Computed values

crystal & case & method & remark & result \\
\hline
VRh on 6H-SiC(000-1) & - & r²SCAN with HSE06 band edges & this method failed its lab check & n-type Schottky barrier height 1.31 eV; p-type Schottky barrier height 1.59 eV \\
TaN (10$\bar{1}$0) [P$\bar{6}$m2] on a Mg$_2$SiO$_4$ (100) [Pnma] substrate & - & r²SCAN+rVV10 with HSE06 band edges & this method failed a lab check: a barrier's change between two metals on one substrate & n-type Schottky barrier height 4.39 eV; p-type Schottky barrier height 2.39 eV \\
TmAu (110) [Pm$\bar{3}$m] on a La$_2$SiO$_5$ (100) [P2$_1$/c] substrate & - & r²SCAN+rVV10 with HSE06 band edges & this method failed a lab check: a barrier's change between two metals on one substrate; 4f levels left out & n-type Schottky barrier height 1.61 eV; p-type Schottky barrier height 4.63 eV \\
YAg on InAs(001) & - & r²SCAN with HSE06 band edges & this method failed its lab check & n-type Schottky barrier height -0.59 eV; p-type Schottky barrier height 0.84 eV \\
Sb contact on SiGe (001) & - & r²SCAN with HSE06 band edges & - & n-type Schottky barrier height 0.54 eV; p-type Schottky barrier height 0.50 eV \\
Fddd TiSi2(001) on P4mm PbTiO3(100) & - & r²SCAN+rVV10 with HSE06 band edges & this method failed a lab check: a barrier's change between two metals on one substrate & n-type Schottky barrier height 0.59 eV; p-type Schottky barrier height 2.27 eV \\
Cu (110) [Fm$\bar{3}$m] on a BaB$_2$O$_4$ (11$\bar{2}$0) [R3c] substrate & - & r²SCAN+rVV10 with HSE06 band edges & this method failed a lab check: a barrier's change between two metals on one substrate & n-type Schottky barrier height 2.33 eV; p-type Schottky barrier height 4.39 eV \\
a-Sn$_{0.6}$Al$_{0.4}$O$_{1.8}$ on GaN & - & r²SCAN with hybrid band edges & a learned potential made the glass; this method failed a lab check: barrier for electrons & conduction-edge offset (Sn$_{0.6}$Al$_{0.4}$O$_{1.8}$ minus GaN) -0.58 eV \\
interface between Pt (111) and LaAlO$_3$ (11$\bar{2}$0) & - & r²SCAN+rVV10 with HSE06 band edges & - & n-type Schottky barrier height 2.44 eV \\
LaZn contact on 6H-SiC (0001) & - & r²SCAN with HSE06 band edges & this method failed its lab check & n-type Schottky barrier height 0.94 eV; p-type Schottky barrier height 1.97 eV \\
a-AlDyO$_3$ on GaN & - & r²SCAN with hybrid band edges & a learned potential made the glass; this method failed a lab check: barrier for electrons; 4f levels left out & conduction-edge offset (AlDyO$_3$ minus GaN) 1.725 eV \\
Ta3Sb on c-BN(110) & - & r²SCAN with HSE06 band edges & this method failed its lab check & n-type Schottky barrier height 3.16 eV; p-type Schottky barrier height 2.62 eV \\
CoSi$_2$ (111) [Fm$\bar{3}$m] on an In$_2$Si$_2$O$_7$ (110) [C2/m] substrate & - & r²SCAN+rVV10 with HSE06 band edges & this method failed a lab check: a barrier's change between two metals on one substrate & n-type Schottky barrier height 0.25 eV; p-type Schottky barrier height 4.53 eV \\
interstitial Cl at the C54-TiSi$_2$(111)/Si(001) interface & impurity sheet density 1.12×10¹⁴ cm⁻² & HSE06 & another sort of site lies lower; a lone dopant may differ; an idealized interface; the same calculation in r2SCAN failed its lab check & electron Schottky barrier height 0.55 eV; p-type Schottky barrier height 0.60 eV \\
Zr$_5$Ge$_3$ contact on ZnTe (001) & - & r²SCAN with HSE06 band edges & this method failed its lab check & n-type Schottky barrier height 1.48 eV; p-type Schottky barrier height 0.48 eV \\
Ti$_3$AlN (100) [Pm$\bar{3}$m] on a LaAlO$_3$ (110) [Pm$\bar{3}$m] substrate & - & r²SCAN+rVV10 with HSE06 band edges & this method failed a lab check: a barrier's change between two metals on one substrate & n-type Schottky barrier height 0.68 eV; p-type Schottky barrier height 4.18 eV \\